compound	space group	system	method	remark	result
IrUSi	Pnma	neutral He at an interstitial site, 24-atom supercell	PBEsol+D3(BJ)	doubtful: the result may have an error that comes from the set-up or the analysis	largest spin moment on one atom 1.128 μB
HgK2Cl4	C2/m	(001) facet, 13.8-Å-thick slab	PBEsol	-	electron affinity 3.16 eV
Cu5Co6Ru3	P3m1	Rh atom occupying a Co lattice site (site 5 of 6), doped with 5.56% rhodium	PBEsol	doubtful: differences from other cells or methods may come from unequal k-meshes, smearings or other settings	net spin moment of the cell 18.36 μB
Al5In3P8	R3m	Si atom occupying a P lattice site (site 1 of 8), on 1 of 24 sublattice sites	PET-MAD-S 1.6 (machine-learned potential)	-	substitution energy 2.10 eV
AuPd2Zr2	Cmcm	-	r2SCAN	-	energy of formation -0.72 eV per atom
BaSrZn2SiSn	P3m1	(11-20) facet, 8.9-Å-thick slab	vdW-DF2	-	calculated band gap 0.29 eV
MnCa5P4	Cm	-	PBEsol	not the ground state	shear modulus (Hill average) 30.02 GPa; Young's modulus (Hill average) 75.05 GPa; largest spin moment on one atom 3.832 μB; Poisson's ratio (Hill average) 0.250; longitudinal speed of sound in a polycrystal 5.782 km/s; transverse speed of sound in a polycrystal 3.339 km/s
Pt3Pd5Te12	Pm	-	PET-OMat-S (machine-learned potential)	-	shear modulus (Hill average) 20.04 GPa; Young's modulus (Hill average) 53.15 GPa; highest zone-centre vibration of the computed cell 184.1 cm⁻¹; energy of mixing from Pt2Te3 and Pd2Te3 in the R-3m structure 14.01 meV/atom; Poisson's ratio (Hill average) 0.326; longitudinal speed of sound in a polycrystal 2.955 km/s
Sc3Ru2IrAl3	P-62m	(10-10) surface, 11.7 Å film	rev-vdW-DF2	doubtful: it includes the strain energy of another functional's geometry	surface energy 1.77 J/m²
RbO2F2	C2/m	(100) facet, 6.7-Å-thick slab	r2SCAN	-	density of states within about 0.2 eV of the Fermi level 0.232 states/eV per atom
InTa7	Cmmm	-	PET-MAD-S 1.6 (machine-learned potential)	-	energy of formation 0.00 eV per atom
RhNb5	P2/m	-	HISS+SOC	-	volume 17.0 Å³ per atom
SnInCu2	Pmmn	(100) facet, 8.1-Å-thick slab	HSE12s	-	calculated band gap 0.00 eV
Ni4Pt4Fe5	P-1	-	r2SCAN	-	density of states within about 0.4 eV of the Fermi level 0.751 states/eV per atom; spin polarisation near the Fermi level -65.78 %; largest spin moment on one atom 3.223 μB
NiBa2Te4O10Cl2	P-1	-	PBEsol+DMFT	-	largest lasting moment of a d shell in the paramagnet 1.869 μB; largest instantaneous moment of a d shell 1.905 μB
Sc5RhGa4	P4/mmm	(110) surface, 9.3 Å film	r²SCAN-L	-	work function 3.75 eV
VMo3S3Se5	P3m1	Al atom occupying a Mo lattice site (site 1 of 3), on 1 of 9 sublattice sites	PBEsol+DMFT	-	largest lasting moment of a d shell in the paramagnet 0.573 μB; largest instantaneous moment of a d shell 1.840 μB
InZr3Hf3	P6_3/m	Ge atom occupying an In lattice site, on 1 of 4 sublattice sites	PBEsol	-	density of states within about 0.4 eV of the Fermi level 1.000 states/eV per atom
SrMgZnAuGa2	C2/m	-	LDA	-	calculated band gap 0.00 eV
cobalt diselenide (CoSe2)	Fd-3m	(001) facet, 11.9-Å-thick slab	PBEsol	-	density of states within about 0.2 eV of the Fermi level 0.700 states/eV per atom
Hg4BeTe5	-	thin (010)-oriented layer, around 9 Å in thickness, indices relative to the ordered structure's axes, outermost Te exchanged for Se	WC	-	ionization potential 5.23 eV
HgCu2SiS4	Pmn2_1	Ru atom occupying a Cu lattice site, on 1 of 8 sublattice sites	r2SCAN	-	net spin moment of the cell 3 μB; largest spin moment on one atom 1.911 μB
InFe2Hf3	P4/mmm	(110) facet, 12.9-Å-thick slab	PBEsol	-	density of states within about 0.2 eV of the Fermi level 0.764 states/eV per atom
SnSe3	P2_1/m	(100) facet, 11.1-Å-thick slab	PBEsol	-	ionization potential 4.72 eV